Calculations on gaseous BH3(OH2) (name: aquatrihydridoboron) with binary-encounter-Bethe (BEB) theory on G0W0 levels//ωB97X-D3(BJ) (remark: not checked against measurements) yield an electron energy at the peak of the ionization cross section of 73 eV.
With binary-encounter-Bethe (BEB) theory on G0W0 levels//ωB97X-D3(BJ), we obtain for gaseous GeMeF (name: fluoro(methyl)germanium) (remark: not checked against measurements) an electron energy at the peak of the ionization cross section of 76 eV.
Calculations on gaseous TeCl(SH) (name: chloro(sulfanyl)tellurium) with binary-encounter-Bethe (BEB) theory on G0W0 levels//ωB97X-D3(BJ) (remark: not checked against measurements) yield an electron energy at the peak of the ionization cross section of 58 eV.
Calculations on gaseous SiHFBr2 (name: dibromofluorosilane) with binary-encounter-Bethe (BEB) theory on G0W0 levels//ωB97X-D3(BJ) (remark: not checked against measurements) yield an electron energy at the peak of the ionization cross section of 70 eV.